First-principles data

[r2SCAN+rVV10] cubic Cu3N, copper-site iridium, sublattice concentration 1/24: ΔE_sub = 1.79 eV
[DFT (r2SCAN)] A15 Cr, lead at a substitutional site (14-fold site), sublattice concentration 1/32: ΔE_sub = 3.47 eV
[DFT (PBEsol)] CSbTi6 (#148), antimony-site arsenic, sublattice concentration 1/4: ΔE_sub = -0.27 eV
[hybrid DFT (HSE06)] HfLaNO2 (#24), nitrogen-site sulfur, sublattice concentration 1/6: ΔE_sub = 1.82 eV
[SevenNet-0 (machine-learned potential)] La13Zn2 (#2), zinc-site gallium, sublattice concentration 1/4: ΔE_sub = -0.65 eV
[SevenNet-l3i5 (machine-learned potential)] cubic GeMg2, magnesium-site hafnium, sublattice concentration 1/16: ΔE_sub = 0.84 eV
[vdW-DF2] Ag2Au10La (#2), gold-site cadmium (site 5 of 6), sublattice concentration 1/20 (remark: doubtful: it includes the strain energy of another functional's geometry): ΔE_sub = -0.36 eV
[hybrid DFT (HSE06)] Mg2PtSr (#160), platinum-site iridium, sublattice concentration 1/8: ΔE_sub = 1.28 eV
[DFT (LDA)] S4TeZr, tellurium-site antimony in a sheet, sublattice concentration 1/6 (remark: doubtful: it includes the strain energy of another functional's geometry): ΔE_sub = -0.55 eV
[DFT (r2SCAN)] AsBaCu (#198), barium-site lanthanum, sublattice concentration 1/16: ΔE_sub = 0.40 eV
[hybrid DFT (HSE06)] CdZn3Te4 (P-4m2), Cl substituting for Te (next to 2 Cd and 2 Zn), 1 in 16: ΔE_sub = 0.96 eV
[DFT (LDA)] F6NiPd (#148), nickel-site cobalt, sublattice concentration 1/4 (remark: doubtful: it includes the strain energy of another functional's geometry): ΔE_sub = -0.36 eV
[hybrid DFT (HSE06)] Mg2RhBiO6 (R3), Pt substituting for Rh, 1 in 4 (remark: doubtful: it includes the strain energy of another functional's geometry): ΔE_sub = 1.79 eV
[DFT (r2SCAN)] Sb4Te3 (#12), antimony-site tin (site 4 of 4), sublattice concentration 1/24 (remark: doubtful: it includes the strain energy of another functional's geometry): ΔE_sub = -0.26 eV
[SevenNet-l3i5 (machine-learned potential)] Ag2CaSr (#123), strontium-site yttrium, sublattice concentration 1/8: ΔE_sub = 0.16 eV
[hybrid DFT (HSE06)] Bi3Ca5 (#193), bismuth-site arsenic, sublattice concentration 1/12: ΔE_sub = -0.41 eV